MgScRhPt (F-43m), (110) surface, 6.7 Å film by r2SCAN → specific surface energy 1.6 J/m^2
LaYCu2O2Te2 (P4mm, #99), As atom occupying a Te lattice site (As_{Te}) (site 1 of 2), on 1 of 8 sublattice sites by PBEsol → substitution energy 0.4 eV